Computed values

Calculations on gaseous AlCl3(C2H4) (name: trichloro(ethylene)aluminium) with ωB97X-D3(BJ) yield a stockholder (Hirshfeld) charge on Al of 0.43 e, a per-atom Cl Hirshfeld charge of -0.22 e and an ethylene ligand charge (Hirshfeld) of 0.21 e. With ωB97X-D3(BJ), we obtain for gaseous Al(NH2)2⁻ (singlet, anion of: diamidoaluminium) a stockholder (Hirshfeld) charge on Al of -0.26 e and a charge on each amido ligand (Hirshfeld) of -0.37 e. With ωB97X-D3(BJ), we obtain for gaseous AlH3(PH3)⁻ (doublet, in loosely held pieces, anion of: trihydrido(phosphine)aluminium) a stockholder (Hirshfeld) charge on Al of 0.10 e and a Hirshfeld atomic spin population of aluminum of 0.13. Calculations on gaseous Al(acac)3⁻ (doublet, anion of: tris(acetylacetonato)aluminium) with ωB97X-D3(BJ) yield a stockholder (Hirshfeld) charge on Al of 0.53 e, a least positive Hirshfeld charge on one acetylacetonato ligand of -0.92 e, a most positive Hirshfeld charge on one acetylacetonato ligand of -0.31 e, a Hirshfeld atomic spin population of aluminum of 0.02, a lowest Hirshfeld spin population on one acetylacetonato ligand of 0.01 and a highest Hirshfeld spin population on one acetylacetonato ligand of 0.97. With ωB97X-D3(BJ), we obtain for gaseous AlH2 (name: aluminium dihydride) a stockholder (Hirshfeld) charge on Al of 0.32 e, a per-atom H Hirshfeld charge of -0.16 e, a Hirshfeld atomic spin population of aluminum of 0.84 and a Hirshfeld spin on each H of 0.08. With ωB97X-D3(BJ), we obtain for gaseous AlMe(OiPr) (name: isopropoxo(methyl)aluminium) a stockholder (Hirshfeld) charge on Al of 0.40 e, a q_Hirshfeld(CH₃) of -0.16 e, a Hirshfeld partial charge of the isopropoxo ligand of -0.25 e, a Hirshfeld atomic spin population of aluminum of 0.78, a spin population on the CH₃ ligand from Hirshfeld analysis of 0.14 and a Hirshfeld spin population on the isopropoxide ligand of 0.08. With ωB97X-D3(BJ), we obtain for gaseous AlMe(NCO)⁺ (singlet, cation of: (isocyanato)(methyl)aluminium) a stockholder (Hirshfeld) charge on Al of 1.03 e, a q_Hirshfeld(CH₃) of 0.07 e and a Hirshfeld charge on the isocyanato ligand of -0.10 e. Calculations on gaseous AlMe2Ph (name: dimethyl(phenyl)aluminium) with ωB97X-D3(BJ) yield a stockholder (Hirshfeld) charge on Al of 0.58 e, a Hirshfeld partial charge on each Me ligand of -0.19 e and a Hirshfeld charge on the phenyl ligand of -0.20 e. Calculations on gaseous AlF2Br (name: bromodifluoroaluminium) with ωB97X-D3(BJ) yield a stockholder (Hirshfeld) charge on Al of 0.71 e, a per-atom F Hirshfeld charge of -0.29 e and a stockholder (Hirshfeld) charge on Br of -0.14 e. With ωB97X-D3(BJ), we obtain for gaseous AlCl2(SMe)⁺ (doublet, cation of: dichloro(methanethiolato)aluminium) a stockholder (Hirshfeld) charge on Al of 0.63 e, a per-atom Cl Hirshfeld charge of -0.08 e, a Hirshfeld charge on the methanethiolato ligand of 0.54 e, a Hirshfeld atomic spin population of aluminum of 0.04, a Hirshfeld spin on each Cl of 0.01 and a Hirshfeld spin population on the methanethiolato ligand of 0.95. Calculations on gaseous Al(OEt)3⁺ (doublet, cation of: triethoxoaluminium) with ωB97X-D3(BJ) yield a stockholder (Hirshfeld) charge on Al of 0.77 e, a least positive Hirshfeld charge on one ethoxo ligand of -0.12 e, a most positive Hirshfeld charge on one ethoxo ligand of 0.45 e, a Hirshfeld atomic spin population of aluminum of 0.01, a lowest Hirshfeld spin population on one ethoxo ligand of 0.02 and a highest Hirshfeld spin population on one ethoxo ligand of 0.93. Calculations on gaseous AlH2(tBu)⁻ (doublet, anion of: (tert-butyl)dihydridoaluminium) with ωB97X-D3(BJ) yield a stockholder (Hirshfeld) charge on Al of -0.07 e, a Hirshfeld charge on each terminal H atom bonded to the central Al of -0.24 e, a Hirshfeld partial charge of the t-Bu group of -0.45 e, a Hirshfeld atomic spin population of aluminum of 0.79, a Hirshfeld spin population on each terminal H atom bonded to the central Al of 0.04 and a Hirshfeld spin population on the tert-butyl ligand of 0.13. Calculations on gaseous AlMe(OMe)2⁺ (doublet, cation of: dimethoxo(methyl)aluminium) with ωB97X-D3(BJ) yield a stockholder (Hirshfeld) charge on Al of 0.78 e, a q_Hirshfeld(CH₃) of -0.04 e, a lowest charge on any coordinated methoxy group from Hirshfeld population analysis of -0.14 e, a most positive Hirshfeld partial charge on a single methoxide ligand of 0.40 e, a Hirshfeld atomic spin population of aluminum of 0.02 and a spin population on the CH₃ ligand from Hirshfeld analysis of 0.00. Calculations on gaseous AlH(OSiH3)⁻ (singlet, anion of: hydrido(siloxo)aluminium) with ωB97X-D3(BJ) yield a stockholder (Hirshfeld) charge on Al of -0.20 e, a charge from Hirshfeld population analysis on the lone H bound to the central Al of -0.26 e and a Hirshfeld charge on the siloxo ligand of -0.55 e. Calculations on gaseous AlH2Et⁻ (doublet, anion of: ethyldihydridoaluminium) with ωB97X-D3(BJ) yield a stockholder (Hirshfeld) charge on Al of -0.12 e, a Hirshfeld charge on each terminal H atom bonded to the central Al of -0.24 e, a net Hirshfeld charge on the Et ligand of -0.40 e, a Hirshfeld atomic spin population of aluminum of 0.82, a Hirshfeld spin population on each terminal H atom bonded to the central Al of 0.04 and a Hirshfeld spin population summed over the atoms of the ethyl ligand of 0.10. With ωB97X-D3(BJ), we obtain for gaseous AlMe3(OH2)⁻ (doublet, anion of: aquatrimethylaluminium) (remark: more diffuse functions might bind the anion more) a stockholder (Hirshfeld) charge on Al of 0.07 e, a least positive Hirshfeld group charge among the methyl ligands of -0.34 e, a most positive Hirshfeld partial charge among the CH3 ligands of -0.32 e, a Hirshfeld charge on the aqua ligand of -0.07 e, a Hirshfeld atomic spin population of aluminum of 0.44 and a minimum stockholder (Hirshfeld) spin population summed over the atoms of one methyl ligand of 0.03. Calculations on gaseous AlCl2(SH)⁺ (doublet, cation of: dichloro(sulfanyl)aluminium) with ωB97X-D3(BJ) yield a stockholder (Hirshfeld) charge on Al of 0.65 e, a per-atom Cl Hirshfeld charge of -0.07 e, a SH group Hirshfeld charge of 0.49 e, a Hirshfeld atomic spin population of aluminum of 0.03, a Hirshfeld spin on each Cl of 0.02 and a Hirshfeld spin population on the sulfanyl ligand of 0.93. Calculations on gaseous Al(NH3) (name: amminealuminium) with ωB97X-D3(BJ) (remark: a structure keeps a stray imaginary mode) yield a stockholder (Hirshfeld) charge on Al of -0.22 e, a Hirshfeld charge of the ammine ligand of 0.22 e, a Hirshfeld atomic spin population of aluminum of 0.93 and a NH3 Hirshfeld spin population of 0.07. With ωB97X-D3(BJ), we obtain for gaseous AlCl2(NC4H8)⁻ (doublet, anion of: dichloro(pyrrolidino)aluminium) a stockholder (Hirshfeld) charge on Al of 0.13 e, a per-atom Cl Hirshfeld charge of -0.36 e, a Hirshfeld charge on the pyrrolidino ligand of -0.40 e, a Hirshfeld atomic spin population of aluminum of 0.75, a Hirshfeld spin on each Cl of 0.08 and a Hirshfeld spin population on the pyrrolidino ligand of 0.10. Calculations on gaseous AlEt (name: ethylaluminium) with ωB97X-D3(BJ) yield a stockholder (Hirshfeld) charge on Al of 0.24 e and a net Hirshfeld charge on the Et ligand of -0.24 e. With ωB97X-D3(BJ), we obtain for gaseous AlCl3(NHMe2) (name: trichloro(dimethylamine)aluminium) a stockholder (Hirshfeld) charge on Al of 0.39 e, a per-atom Cl Hirshfeld charge of -0.25 e and a Hirshfeld charge on the dimethylamine ligand of 0.35 e. With ωB97X-D3(BJ), we obtain for gaseous AlO2⁻ (singlet, anion of: aluminium dioxide) a stockholder (Hirshfeld) charge on Al of 0.46 e and a per-atom O Hirshfeld charge of -0.73 e. Calculations on gaseous AlH⁻ (doublet, anion of: aluminium monohydride) with ωB97X-D3(BJ) (remark: more diffuse functions might bind the anion more) yield a stockholder (Hirshfeld) charge on Al of -0.71 e, a stockholder (Hirshfeld) charge on H of -0.29 e, a Hirshfeld atomic spin population of aluminum of 0.96 and a Hirshfeld atomic spin population of hydrogen of 0.04. Calculations on gaseous AlH2I⁻ (doublet, anion of: dihydridoiodoaluminium) with ωB97X-D3(BJ) yield a stockholder (Hirshfeld) charge on Al of -0.11 e, a per-atom H Hirshfeld charge of -0.23 e, a stockholder (Hirshfeld) charge on I of -0.43 e, a Hirshfeld atomic spin population of aluminum of 0.80, a Hirshfeld spin on each H of 0.06 and a Hirshfeld atomic spin population of iodine of 0.09.